We ran binary-encounter-Bethe (BEB) theory on G0W0 levels//ωB97X-D3(BJ) on gaseous W(CO)4(NCMe) (name: (acetonitrile)tetracarbonyltungsten) (remark: not checked against measurements) and found that its 8 eV total electron ionisation (EI) cross-section is 0.0525 Å², its 10 eV total electron ionisation (EI) cross-section is 0.967 Å², its 12 eV total electron ionisation (EI) cross-section is 1.98 Å², its 15 eV total electron ionisation (EI) cross-section is 3.65 Å², its 20 eV total electron ionisation (EI) cross-section is 8.38 Å² and its 30 eV total electron ionisation (EI) cross-section is 15.9 Å².